Calculated properties

Rb4NaHg3F12 (Im-3m) by r²SCAN -> mercury site moment 0.12 μ_B
Hf4CuSi (P4/mcc) by r²SCAN -> plasma frequency 2.90 eV, Fermi-surface rms average of v_F 2.38 ×10⁵ m/s, ρ_0 × λ 15.7 ×10⁻¹⁶ Ω m², lowest Drude plasma frequency 2.45 eV, maximum plasma frequency 3.63 eV, ρλ along the most favorable axis 10.8 ×10⁻¹⁶ Ω m²
LiInThTe3 (Cmcm) by r²SCAN+rVV10 -> ⟨V_Bader⟩(Li) 3.8 Å3, ⟨V_Bader⟩(In) 31.0 Å3, ⟨V_Bader⟩(Th) 24.1 Å3, ⟨V_Bader⟩(Te) 45.8 Å3
K2TlDyI6 (R3) by r²SCAN+rVV10 -> electron density-of-states effective mass 2.2 m_e, electron effective density of states (Nc) at 300 K 8.1e+19 per cm³, energy separation to the next conduction band 0.15 eV, m_h 2.1 m_e, hole DOS mass m_dh 3.0 m_e, valence-band effective DOS at 300 K 1.3e+20 per cm³